When tetragonal CaCu2Si2 (space group #139) is calculated with r2SCAN, the plasmonic quality factor −ε1/ε2 at 532 nm is 0.00, the reflectance at 532 nm is 36 %, the daylight transmittance at a film thickness of 10 nm is 47 % and the reflectance difference between polarizations at 532 nm is 3 points.
We ran r2SCAN on hexagonal BaZnPb (space group #194) and found that its plasmonic quality factor −ε1/ε2 at 532 nm is 0.00, its reflectance at 532 nm is 38 %, its daylight transmittance at a film thickness of 10 nm is 39 % and its reflectance difference between polarizations at 532 nm is 12 points.
We ran r2SCAN on orthorhombic V3CP (space group #63) and found that its plasmonic quality factor −ε1/ε2 at 532 nm is 0.20, its reflectance at 532 nm is 56 %, its daylight transmittance at a film thickness of 10 nm is 22 %, its reflectance difference between polarizations at 532 nm is 2 points and its intermediate-to-maximum principal plasma frequency ratio is 0.79.